Computed values

Formula; Symmetry; Case; Method; Remark; Result
MnAsSe4; C2/m, No. 12; nanosheet, 2L; HSE06; -; "DOS within ~0.2 eV of EF 0.246 states/eV per atom; near-EF spin polarization -2.59 %; maximum atom-resolved spin moment 3.628 μB"
UBi2(100) surface; P4/nmm, No. 129; 11.0 Å thick film; PBEsol+SOC; "not the ground state; doubtful: the cells may differ in a second way, such as a distortion that only some of them made, so their differences needn't come from the stated change"; work function 3.86 eV